First-principles data

* reaction Ir(Me-amd)(CO)2(g) → Ir(s) + 1/2 CH3CHNCH3(g) + 1/2 CH3NCCH2(g) + CH2NH(g) + 2 CO(g), Me-amd: N,N'-dimethylacetamidinate: ωB97M-V with measured sublimation enthalpies (remark: this method missed its lab check) heat of reaction at 298 K (ΔH) 2.21 eV
* the reaction SiBr3Cl* → SiBr2Cl* + Br* on Si-terminated NbSi2(10-12): RPBE//rev-vdW-DF2 (remark: the reactant is unbound in this method, so this means little) forward barrier E_a,fwd, referenced to the adsorbed reactant 0.55 eV